Computed values

Compound & Symmetry & System & Theory & Remark & Result \\
\hline
Ir1 Ru3 & Pmm2 & +4.5% equibiaxial strain in (001) & GGA-PBE & doubtful & Fermi velocity averaged over the Fermi surface 4.834 10⁵ m/s \\
AgIn2 & Fm-3m & - & GGA-PBEsol & - & density of states within about 0.2 eV of the Fermi energy 0.357 states/eV per atom; Fermi velocity averaged over the Fermi surface 12.57 10⁵ m/s \\